{"compound": "BaTa2O6", "space_group": "Pbam", "method": "PBE", "remark": "doubtful: it includes the strain energy of another functional's geometry", "formation energy [eV/atom]": -3.1}
{"compound": "GeSi2", "space_group": "P3m1", "method": "r²SCAN", "formation energy [eV/atom]": 0.0}
{"compound": "BiInSb2Te6", "space_group": "Cm", "system": "2D sheet, 1-layer-thick film", "method": "PET-OMAD-S (machine-learned potential)", "remark": "doubtful: it includes the strain energy of another functional's geometry", "formation energy [eV/atom]": -0.2}
{"compound": "Mg2HfGeO6", "space_group": "Cm", "method": "MACE-MPA-0 (machine-learned potential)", "remark": "doubtful: it relaxed to a cell whose proportions differ from the given one's by over 8%", "formation energy [eV/atom]": -2.7}
{"compound": "Ga4In4AsP3Sb4", "space_group": "P3m1", "method": "PET-OMat-S+D3(BJ) (machine-learned potential)", "formation energy [eV/atom]": -0.1}
{"compound": "zirconium titanium nitride (ZrTi2N3)", "space_group": "P-3m1", "method": "PBE", "formation energy [eV/atom]": -1.7}
{"compound": "Li2SbNbO6", "space_group": "R-3", "method": "PBEsol", "formation energy [eV/atom]": -2.2}
{"compound": "NiPO3", "space_group": "C2/m", "system": "2D sheet, 1-layer-thick film", "method": "LDA", "remark": "not the ground state; doubtful: it includes the strain energy of another functional's geometry", "formation energy [eV/atom]": -1.4}
{"compound": "MoSiC2", "space_group": "R3m", "method": "MACE-MPA-0 (machine-learned potential)", "formation energy [eV/atom]": 0.1}
{"compound": "zirconium monogermanide", "space_group": "Fm-3m", "method": "PBEsol", "formation energy [eV/atom]": -0.8}
{"compound": "gold indium gallium antimonide (Au3In2GaSb2)", "space_group": "Pmm2", "method": "PET-OMAD-S (machine-learned potential)", "formation energy [eV/atom]": 0.0}
{"compound": "Sb2Se2Te", "space_group": "R-3m", "system": "2D sheet, 1-layer-thick film", "method": "PBE+D3(BJ)", "formation energy [eV/atom]": -0.1}